Relaxed structures from a DFT study of these cases:
- Ru in place of one Si atom in the top plane of the Si/Ti-terminated Ti5Si3(0001) surface
- Ru in place of one Si atom 2.6 Å below the Si/Ti-terminated Ti5Si3(0001) surface
- Ru in place of one Si atom 5.1 Å below the Si/Ti-terminated Ti5Si3(0001) surface

They can include metastable forms, forms that only their symmetry keeps from distorting, and reference structures, such as a clean host or a free molecule. Many lattices were held, and may come from another functional. Learned potentials proposed many of the starting structures, and made any amorphous part.

A slab (1 Ru, 17 Si and 28 Ti atoms), relaxed in rev-vdW-DF2 with the first 16 atoms held:
46
Lattice="7.4436 0 0 -3.7218 6.4463 0 0 0 26.3" pbc="T T F"
Si 2.915 0 5.5
Ti 5.585 0 5.5
Ti 0.929 1.609 5.5
Si -1.458 2.524 5.5
Si 2.264 3.922 5.5
Ti -2.793 4.837 5.5
Ti 3.722 2.149 6.776
Ti 0 4.298 6.776
Ti 1.858 0 8.052
Si 4.529 0 8.052
Ti -0.929 1.609 8.052
Si 1.458 2.524 8.052
Si -2.264 3.922 8.052
Ti 2.793 4.837 8.052
Ti 3.722 2.149 9.328
Ti 0 4.298 9.328
Si 2.923 0 10.603
Ti 5.598 0 10.606
Ti 0.923 1.598 10.606
Si -1.462 2.532 10.605
Si 2.26 3.915 10.603
Ti -2.8 4.849 10.606
Ti 3.719 2.149 11.878
Ti 0.001 4.3 11.878
Ti 1.849 0.006 13.144
Ti -0.923 1.599 13.149
Si -2.265 3.923 13.139
Ti 2.792 4.848 13.144
Si 4.519 0.001 13.159
Si 1.462 2.534 13.159
Ti 3.741 2.164 14.457
Ti -0.022 4.289 14.457
Si 2.968 0.017 15.723
Ti 0.914 1.571 15.657
Si -1.458 2.525 15.741
Si 2.223 3.885 15.723
Ti -2.789 4.831 15.694
Ti 1.905 6.44 15.657
Ti 3.805 2.209 17.155
Ti -0.093 4.256 17.155
Ti -0.791 1.37 18.006
Ti 2.833 4.85 18.117
Ti -1.894 6.418 18.118
Si 1.491 2.523 18.205
Ru -2.343 4.059 18.187
Si 0.792 6.417 18.205

A slab (1 Ru, 17 Si and 28 Ti atoms), relaxed in rev-vdW-DF2 with the first 16 atoms held:
46
Lattice="7.4436 0 0 -3.7218 6.4463 0 0 0 26.3" pbc="T T F"
Si 2.915 0 5.5
Ti 5.585 0 5.5
Ti 0.929 1.609 5.5
Si -1.458 2.524 5.5
Si 2.264 3.922 5.5
Ti -2.793 4.837 5.5
Ti 3.722 2.149 6.776
Ti 0 4.298 6.776
Ti 1.858 0 8.052
Si 4.529 0 8.052
Ti -0.929 1.609 8.052
Si 1.458 2.524 8.052
Si -2.264 3.922 8.052
Ti 2.793 4.837 8.052
Ti 3.722 2.149 9.328
Ti 0 4.298 9.328
Si 2.919 0 10.597
Ti 5.598 0 10.613
Ti 0.919 1.599 10.595
Si -1.46 2.533 10.605
Si 2.262 3.914 10.605
Ti 4.641 4.847 10.594
Ti 3.729 2.133 11.886
Ti 0.007 4.313 11.886
Ti 1.84 0 13.135
Ti 6.522 1.586 13.13
Ti 2.8 4.86 13.13
Si 4.511 0 13.226
Si 1.457 2.54 13.16
Si 5.179 3.907 13.16
Ti 3.702 2.109 14.458
Ti -0.02 4.337 14.458
Ti 5.774 0 15.643
Ti 0.942 1.575 15.694
Si -1.45 2.55 15.664
Si 2.271 3.896 15.664
Ti -2.78 4.871 15.694
Ru 3.06 0 15.812
Ti 3.747 2.242 17.173
Ti 0.025 4.204 17.173
Ti 1.944 0 18.048
Ti -0.885 1.59 18.047
Ti 2.837 4.856 18.047
Si 4.55 0 18.054
Si 1.48 2.486 18.346
Si -2.242 3.961 18.346

A slab (1 Ru, 17 Si and 28 Ti atoms), relaxed in rev-vdW-DF2 with the first 16 atoms held:
46
Lattice="7.4436 0 0 -3.7218 6.4463 0 0 0 26.3" pbc="T T F"
Si 2.915 0 5.5
Ti 5.585 0 5.5
Ti 0.929 1.609 5.5
Si -1.458 2.524 5.5
Si 2.264 3.922 5.5
Ti -2.793 4.837 5.5
Ti 3.722 2.149 6.776
Ti 0 4.298 6.776
Ti 1.858 0 8.052
Si 4.529 0 8.052
Ti -0.929 1.609 8.052
Si 1.458 2.524 8.052
Si -2.264 3.922 8.052
Ti 2.793 4.837 8.052
Ti 3.722 2.149 9.328
Ti 0 4.298 9.328
Si 2.918 0.006 10.599
Ti 5.614 0.01 10.583
Ti 0.907 1.59 10.583
Si 2.258 3.922 10.599
Ti -2.799 4.848 10.6
Si -1.473 2.551 10.709
Ti 3.712 2.157 11.874
Ti -0.002 4.311 11.875
Ti -0.863 1.496 13.164
Si 1.464 2.529 13.157
Ru 5.258 3.782 13.16
Ti 2.835 4.866 13.163
Ti -1.908 6.425 13.164
Si 0.801 6.443 13.157
Ti 3.713 2.162 14.435
Ti -0.005 4.313 14.436
Si -1.474 2.556 15.591
Si 2.952 0.005 15.716
Ti 5.63 0.002 15.711
Ti 0.908 1.573 15.711
Si 2.243 3.894 15.716
Ti -2.809 4.868 15.729
Ti 3.748 2.154 17.155
Ti -0.015 4.279 17.155
Ti -0.936 1.626 18.04
Ti 1.89 0 18.104
Ti 2.78 4.811 18.104
Si 1.446 2.491 18.276
Si -2.283 3.958 18.32
Si 0.845 6.442 18.276
